DFT results

beta-silicon nitride, Si-Mg pair (SiN–MgSi), Cs geometry, charge q = +1 by RPBE at r2SCAN's lattice → bond length Si-N (the shortest at the defect) 1.906 Å
a-SiO₂ (4.1 OH/nm²), Si atom (in C7H18NSi, which has no bond to the surface; bonded to N and 3 C) of reacted trimethyl(pyrrolidino)silane (turned into C7H18NSi (with H from the slab, with no bond to the surface)), coverage 0.69 × 10¹⁴ cm⁻² by r2SCAN+rVV10 (remark: one small patch, and a learned potential made the glass; the surface is metastable, as it has a lower form; other products may be lower) → bond length Si-N 1.82 Å, shortest bond length Si-C 1.85 Å, longest bond length Si-C 1.86 Å, height above the adsorbate-free surface's top heavy atom 2.5 Å